Computed values

Ca₂Ag₂Al in Immm, orthorhombic was studied in r2SCAN, where its resistivity times mean free path along worst axis equals 35.9 ×10⁻¹⁶ Ω m². CoPtSi₄ in P4/mmm, tetragonal was studied in r2SCAN, where its resistivity times mean free path along worst axis equals 19.4 ×10⁻¹⁶ Ω m². Within r2SCAN, Ti3Ta3Sn2 in R32 is found to have a resistivity times mean free path along worst axis of 12.8 ×10⁻¹⁶ Ω m² and a spin polarisation of current of 18 %. PdZn5 in Cmmm was studied in r2SCAN, where its resistivity times mean free path along worst axis equals 9.32 ×10⁻¹⁶ Ω m². WNi₆Sb in Pmm2, orthorhombic was studied in r2SCAN, where its resistivity times mean free path along worst axis equals 17.5 ×10⁻¹⁶ Ω m². Ni₉Ge₄B₂ in I4̄2m, tetragonal was studied in r2SCAN, where its resistivity times mean free path along worst axis equals 31.1 ×10⁻¹⁶ Ω m². Y6RhBi2 in P-62m was studied in r2SCAN+rVV10, where its resistivity times mean free path along worst axis equals 61.5 ×10⁻¹⁶ Ω m² and its spin polarisation of current equals 46 %. Ba₂AgPuS₅ in Cmc2₁, orthorhombic was studied in r2SCAN+rVV10, where its resistivity times mean free path along worst axis equals 378 ×10⁻¹⁶ Ω m² and its spin polarisation of current equals -15 %. Within r2SCAN, SrAgInSn₂ in I4̄m2, tetragonal is found to have a resistivity times mean free path along worst axis of 39.2 ×10⁻¹⁶ Ω m². La₆Ir₃Pd in P2₁/m, monoclinic was studied in r2SCAN, where its resistivity times mean free path along worst axis equals 39.9 ×10⁻¹⁶ Ω m². ScMg₂Zr₄ in Cmmm, orthorhombic was studied in r2SCAN, where its resistivity times mean free path along worst axis equals 38.5 ×10⁻¹⁶ Ω m² and its spin polarisation of current equals -6 %. Within r2SCAN+rVV10, BaSrAuAl in R3m is found to have a resistivity times mean free path along worst axis of 47.8 ×10⁻¹⁶ Ω m² and a spin polarisation of current of -13 %. Within r2SCAN, Ag₆Ga₂Al₃ in R3̄m, rhombohedral is found to have a resistivity times mean free path along worst axis of 16.2 ×10⁻¹⁶ Ω m². ScMg₄Rh₅ in P4/mmm, tetragonal was studied in r2SCAN, where its resistivity times mean free path along worst axis equals 14.1 ×10⁻¹⁶ Ω m². Cu2Au2Zn in C2/m was studied in r2SCAN, where its resistivity times mean free path along worst axis equals 8.42 ×10⁻¹⁶ Ω m². SrPdSbO6 in P312 was studied in r2SCAN, where its resistivity times mean free path along worst axis equals 61.5 ×10⁻¹⁶ Ω m² and its spin polarisation of current equals -100 %. Hf₂Ta₃Ru in P6₃/mmc, hexagonal was studied in r2SCAN, where its resistivity times mean free path along worst axis equals 46.1 ×10⁻¹⁶ Ω m². Within r2SCAN+rVV10, ThBiSb in P4/nmm, tetragonal is found to have a resistivity times mean free path along worst axis of 39.8 ×10⁻¹⁶ Ω m². YPtIn₂ in Cmcm, orthorhombic was studied in r2SCAN, where its resistivity times mean free path along worst axis equals 33.3 ×10⁻¹⁶ Ω m². Sc₄CuAu₃ in R3̄m, rhombohedral was studied in r2SCAN, where its resistivity times mean free path along worst axis equals 12.6 ×10⁻¹⁶ Ω m². La₂NiIrGa in P4/nmm, tetragonal was studied in r2SCAN, where its resistivity times mean free path along worst axis equals 46.4 ×10⁻¹⁶ Ω m². CsPaPt₂Sb₂ in P3̄m1, trigonal was studied in r2SCAN+rVV10, where its resistivity times mean free path along worst axis equals 119 ×10⁻¹⁶ Ω m². LaPt10Bi in Pmmm was studied in r2SCAN, where its resistivity times mean free path along worst axis equals 17.4 ×10⁻¹⁶ Ω m². SrCu₃Ga₂ in Cmcm, orthorhombic was studied in r2SCAN, where its resistivity times mean free path along worst axis equals 20.2 ×10⁻¹⁶ Ω m².